Simulation summary

| Compound | System | Method | Remark | log₁₀ of the net reaction rate per surface site (s⁻¹) at 150 °C, side reactions ignored | log₁₀ of the net reaction rate per surface site (s⁻¹) at 250 °C, side reactions ignored | log₁₀ of the net reaction rate per surface site (s⁻¹) at 350 °C, side reactions ignored |
|---|---|---|---|---|---|---|
| amorphous SiO2 surface with an OH density of 4.1 nm⁻² | reaction O-[C3H9Si]* + Y(MeCp)3 → O-Y(MeCp)2* + [C3H9Si]MeCp (Y(MeCp)3 = tris(methylcyclopentadienyl)yttrium) at a full inhibitor layer of (dimethylamino)trimethylsilane (bound by SiMe3(NMe2) + H* → SiC3H9* + C2H7N; 2.8 per nm²), less one molecule per cell,, 1.45 nm² supercell, gas pressure 10 Pa | transition-state theory on r²SCAN+rVV10 | not checked against measurements; a higher saddle may lie on the way; from a constrained structure, not a true saddle; one patch of a glass that a learned potential made; the slab has a lower form; with estimated vibrations | -33.4 | -27.7 | -23.7 |